rubidium lead oxide (Rb₄PbO₄) in P-1 by r2SCAN meta-GGA → root-mean-square displacement of oxygen atoms along a at 298 K 0.147 Å, b-axis RMS displacement of O at 298 K 0.148 Å, root-mean-square displacement of oxygen along the c axis at 298 K 0.155 Å